* the aqueous cleavage of the Sn-O bond of Sn(OH)2F-OSn(OH)3 (a cluster model of SnO2) by water, 3 further explicit waters, in pure water, hydrolysis: ωB97M-V/SMD//B3LYP-D4 (remark: this method missed its lab check; includes the metal's uptake of water; the metal may hold too few waters; forms with a further bridge, which can be much lower, were left out) electronic energy of the reactant complex relative to the separated reactants -179.0 kJ/mol, electronic energy of the transition state relative to the separated reactants (Sn-O breaks) -133.4 kJ/mol, electronic energy of the product complex relative to the separated reactants -145.8 kJ/mol
* Si-O bond-breaking step for hydridosilsesquioxane (cluster model SiH(OH)2-OSiH3) reacting with F⁻ in water, 3 further explicit waters, etchant at 1 mol/L, associative path: ωB97M-V/SMD//B3LYP-D4 (remark: this method missed its lab check) electronic energy of the reactant complex relative to the separated reactants -59.7 kJ/mol, electronic energy of the first transition state relative to the separated reactants (Si-F forms) -41.4 kJ/mol, electronic energy of the intermediate relative to the separated reactants (adduct) -56.7 kJ/mol, electronic energy of the second transition state relative to the separated reactants (Si-O breaks) -24.1 kJ/mol, electronic energy of the product complex relative to the separated reactants -39.5 kJ/mol
* aqueous-phase reaction of HF with SiH(OSiH3)2–OSiH3 (hydrogen silsesquioxane cluster model) that breaks the Si–O bond, 3 further explicit waters, etchant at 1 mol/L, associative path: ωB97M-V/SMD//B3LYP-D4 (remark: this method missed its lab check) electronic energy of the reactant complex relative to the separated reactants -22.0 kJ/mol, electronic energy of the first transition state relative to the separated reactants (Si-F forms and H transfer) -6.8 kJ/mol, electronic energy of the first intermediate relative to the separated reactants (adduct) -14.7 kJ/mol, electronic energy of the second transition state relative to the separated reactants (H transfer) -12.8 kJ/mol, electronic energy of the second intermediate relative to the separated reactants (adduct) -22.6 kJ/mol, electronic energy of the third transition state relative to the separated reactants (Si-O breaks) -17.9 kJ/mol
* Ga–P bond scission in Ga(OH)2(H2O)-PH2, a molecular model of GaP, via acidic hydrolysis with H3O⁺ in water, 1 further explicit water, etchant at 1 mol/L, hydrolysis: ωB97M-V/SMD//B3LYP-D4 (remark: this method missed its lab check; includes the metal's uptake of water; the metal may hold too few waters; with so few waters the separated reactants lie too high, so the etchant seems too reactive) electronic energy of the reactant complex relative to the separated reactants -90.0 kJ/mol, electronic energy of the first transition state relative to the separated reactants (H transfer) -6.2 kJ/mol, electronic energy of the intermediate relative to the separated reactants (with the bond whole and no new group other than water on the metal) -62.0 kJ/mol, electronic energy of the second transition state relative to the separated reactants (Ga-P breaks) -58.2 kJ/mol, electronic energy of the product complex relative to the separated reactants -62.2 kJ/mol
* reaction SiH2(SiH3)-SiH3 + F⁻ (Si-Si cleavage, aqueous, Si cluster model), 1 further explicit water, etchant at 1 mol/L, associative path: ωB97M-V/SMD//B3LYP-D4 (remark: this method missed its lab check; with so few waters the separated reactants lie too high, so the etchant seems too reactive) electronic energy of the reactant complex relative to the separated reactants -25.3 kJ/mol, electronic energy of the first transition state relative to the separated reactants (Si-F forms) -15.5 kJ/mol, electronic energy of the first intermediate relative to the separated reactants (adduct) -28.9 kJ/mol, electronic energy of the second transition state relative to the separated reactants (Si-Si breaks) 17.9 kJ/mol, electronic energy of the second intermediate relative to the separated reactants (with the bond broken and a new group on the center) 16.3 kJ/mol, electronic energy of the third intermediate relative to the separated reactants (with the bond broken and a new group on the center) 12.6 kJ/mol
* reaction in water in which peracetic acid oxidizes the Si–Si bond of SiH2(OH)–SiH2F (a molecular model of silicon), 3 further explicit waters, etchant at 1 mol/L, multistep oxidation: ωB97M-V/SMD//B3LYP-D4 (remark: this method missed its lab check) electronic energy of the reactant complex relative to the separated reactants -49.4 kJ/mol, electronic energy of the first transition state relative to the separated reactants (Si-O forms and H transfer) -27.2 kJ/mol, electronic energy of the intermediate relative to the separated reactants (with the bond whole) -33.1 kJ/mol, electronic energy of the second transition state relative to the separated reactants (Si-O forms, Si-Si breaks and O-O breaks) -1.4 kJ/mol, electronic energy of the product complex relative to the separated reactants -629.4 kJ/mol
* the aqueous cleavage of the Si-F bond of SiH(SiH3)2-F (a cluster model of silicon after a halogen's etch) by water, 3 further explicit waters, in pure water, associative path: ωB97M-V/SMD//B3LYP-D4 (remark: this method missed its lab check) electronic energy of the reactant complex relative to the separated reactants -30.5 kJ/mol, electronic energy of the first transition state relative to the separated reactants (Si-O forms and 2 H transfers) 18.3 kJ/mol, electronic energy of the intermediate relative to the separated reactants (adduct) 19.3 kJ/mol, electronic energy of the second transition state relative to the separated reactants (Si-F breaks and 2 H transfers) 20.3 kJ/mol, electronic energy of the product complex relative to the separated reactants -12.9 kJ/mol
* aqueous-phase reaction of SiH2(OH)–OSiH3 (HSQ cluster model) with HF plus H3O⁺ that breaks the Si–O bond, 3 further explicit waters, etchant at 1 mol/L, its parts already together, associative path: ωB97M-V/SMD//B3LYP-D4 (remark: this method missed its lab check) electronic energy of the reactant complex relative to the separated reactants -29.8 kJ/mol, electronic energy of the first transition state relative to the separated reactants (Si-F forms and 3 H transfers) -9.8 kJ/mol, electronic energy of the first intermediate relative to the separated reactants (adduct) -57.2 kJ/mol, electronic energy of the second transition state relative to the separated reactants (H transfer) -22.8 kJ/mol, electronic energy of the second intermediate relative to the separated reactants (adduct) -30.0 kJ/mol, electronic energy of the third transition state relative to the separated reactants (H transfer) -30.3 kJ/mol
* aqueous cleavage of the Si-Si bond of Si(OH)-Si at a corner of a ten-atom cage cut from silicon and capped with H, as on a (111) face (a cluster model of silicon) by F⁻, 3 further explicit waters, etchant at 1 mol/L, associative path: ωB97M-V/SMD//B3LYP-D4 (remark: this method missed its lab check) electronic energy of the reactant complex relative to the separated reactants -48.7 kJ/mol, electronic energy of the first transition state relative to the separated reactants (Si-F forms) -31.2 kJ/mol, electronic energy of the first intermediate relative to the separated reactants (adduct) -40.9 kJ/mol, electronic energy of the second intermediate relative to the separated reactants (with the bond broken and a new group on the center) -20.9 kJ/mol, electronic energy of the third transition state relative to the separated reactants (H transfer) 8.9 kJ/mol, electronic energy of the product complex relative to the separated reactants -100.0 kJ/mol
* the aqueous cleavage of the Si-H bond of Si(BH3⁻)(SiH3)(OH)-H (a cluster model of silicon with boron) by F⁻, 3 further explicit waters, etchant at 1 mol/L, associative path: ωB97M-V/SMD//B3LYP-D4 (remark: this method missed its lab check; continuum solvation is poor at so high a charge) electronic energy of the reactant complex relative to the separated reactants -38.5 kJ/mol, electronic energy of the first transition state relative to the separated reactants (Si-F forms) 35.8 kJ/mol, electronic energy of the intermediate relative to the separated reactants (adduct) 26.6 kJ/mol, electronic energy of the second transition state relative to the separated reactants (Si-H breaks and 2 H transfers) 45.9 kJ/mol, electronic energy of the product complex relative to the separated reactants -59.2 kJ/mol
* Si-N cleavage reaction in the SiN_x wet etch by aqueous H3PO4 (model cluster Si(OH)2F-NHSiH3), 3 further explicit waters, etchant at 1 mol/L, associative path: ωB97M-V/SMD//B3LYP-D4 (remark: this method missed its lab check) electronic energy of the reactant complex relative to the separated reactants -51.4 kJ/mol, electronic energy of the first transition state relative to the separated reactants (Si-O forms) -41.0 kJ/mol, electronic energy of the first intermediate relative to the separated reactants (adduct) -50.1 kJ/mol, electronic energy of the second transition state relative to the separated reactants (H transfer) -36.3 kJ/mol, electronic energy of the second intermediate relative to the separated reactants (adduct) -82.8 kJ/mol, electronic energy of the third transition state relative to the separated reactants (Si-N breaks) -54.3 kJ/mol
* the aqueous cleavage of the Si-O bond of SiH3-OH by HF, 3 further explicit waters, etchant at 1 mol/L, associative path: ωB97M-V/SMD//B3LYP-D4 (remark: this method missed its lab check) electronic energy of the reactant complex relative to the separated reactants -22.3 kJ/mol, electronic energy of the first transition state relative to the separated reactants (Si-F forms and 2 H transfers) 3.8 kJ/mol, electronic energy of the first intermediate relative to the separated reactants (adduct) 1.1 kJ/mol, electronic energy of the second transition state relative to the separated reactants (2 H transfers) 1.6 kJ/mol, electronic energy of the second intermediate relative to the separated reactants (adduct) -42.5 kJ/mol, electronic energy of the product complex relative to the separated reactants -42.5 kJ/mol
* aqueous-phase peracetic acid oxidation of the Si-Sn bond in a SiF3-SnH3 cluster representing SiGeSn, 3 further explicit waters, etchant at 1 mol/L, multistep oxidation: ωB97M-V/SMD//B3LYP-D4 (remark: this method missed its lab check) electronic energy of the reactant complex relative to the separated reactants -29.4 kJ/mol, electronic energy of the first transition state relative to the separated reactants (Si-O forms and 2 H transfers) -16.6 kJ/mol, electronic energy of the intermediate relative to the separated reactants (adduct) -34.6 kJ/mol, electronic energy of the second transition state relative to the separated reactants (Sn-O forms, Si-Sn breaks, O-O breaks and 2 H transfers) -17.4 kJ/mol, electronic energy of the product complex relative to the separated reactants -530.2 kJ/mol
* the aqueous cleavage of the Si-O bond of Si(OH)2-O in the ring Si(OH)2O(SiH2O)2 (a cluster model of strained SiO2) by HF with H3O⁺, 3 further explicit waters, etchant at 1 mol/L, its parts already together, associative path: ωB97M-V/SMD//B3LYP-D4 (remark: this method missed its lab check) electronic energy of the reactant complex relative to the separated reactants -36.7 kJ/mol, electronic energy of the first transition state relative to the separated reactants (Si-F forms and H transfer) -14.8 kJ/mol, electronic energy of the first intermediate relative to the separated reactants (adduct) -28.3 kJ/mol, electronic energy of the second transition state relative to the separated reactants (H transfer) -26.9 kJ/mol, electronic energy of the second intermediate relative to the separated reactants (adduct) -36.4 kJ/mol, electronic energy of the third transition state relative to the separated reactants (Si-O breaks) -36.0 kJ/mol
* the aqueous cleavage of the Si-H bond of Si(AsH2)(SiH3)(OH)-H (a cluster model of silicon with arsenic) by HF2⁻, 3 further explicit waters, etchant at 1 mol/L, associative path: ωB97M-V/SMD//B3LYP-D4 (remark: this method missed its lab check) electronic energy of the reactant complex relative to the separated reactants -42.5 kJ/mol, electronic energy of the first transition state relative to the separated reactants (Si-F forms) -17.2 kJ/mol, electronic energy of the intermediate relative to the separated reactants (adduct) -34.3 kJ/mol, electronic energy of the second transition state relative to the separated reactants (Si-H breaks and H transfer) -0.9 kJ/mol, electronic energy of the product complex relative to the separated reactants -103.1 kJ/mol
* oxidation of the Si–H bond in the silicon cluster model Si(SiH3)2(OH)–H by HO2⁻ in aqueous solution, 3 further explicit waters, etchant at 1 mol/L, multistep oxidation: ωB97M-V/SMD//B3LYP-D4 (remark: this method missed its lab check) electronic energy of the reactant complex relative to the separated reactants -68.5 kJ/mol, electronic energy of the first transition state relative to the separated reactants (Si-O forms) -49.6 kJ/mol, electronic energy of the intermediate relative to the separated reactants (adduct) -65.7 kJ/mol, electronic energy of the second transition state relative to the separated reactants (H-O forms, Si-H breaks, O-O breaks and H transfer) -7.6 kJ/mol, electronic energy of the product complex relative to the separated reactants -504.3 kJ/mol